{"formula": "Ce-alloyed polar Pca2₁ Hf0.5Zr0.5O2 with Ce on 6.25% of cation sites", "case": "ε_biax = +3%, (001) film, one Hf15Zr15Ce2O64 SQS, monodomain, axes: 1 long, 3 along P (P = 0 in fluorite)", "xc": "LDA", "remark": "not checked against measurements", "piezoelectric constant e33 [C/m²]": -2.56, "piezoelectric constant e31 [C/m²]": -2.99, "piezoelectric constant e32 [C/m²]": -2.07, "piezoelectric constant e15 [C/m²]": -0.57, "piezoelectric constant e24 [C/m²]": 0.47}